First-principles data

DFT (r2SCAN) run on Mn substituting for Cu at the coincidence interface of Al-terminated θ-CuAl2(001) with Ti(0001), most stable site, one solute atom per 1.08 nm², matched at 3:15 surface cells, rotated by 15°, Ti strained by 0.1% and -3.6% (remark: an idealized interface, with no sites tried inside the Ti; the partner has distorted; the host has moments that may be an artifact; the interface was relaxed in a higher electronic state) finished: shortest Mn-Al distance from the solute = 2.60 Å, shortest Mn-Cu distance from the solute = 2.66 Å, shortest Mn-Ti distance from the solute = 2.77 Å, Hirshfeld magnetic moment of the Mn solute = 3.13 μB, Voronoi volume of the Mn solute = 14.8 Å³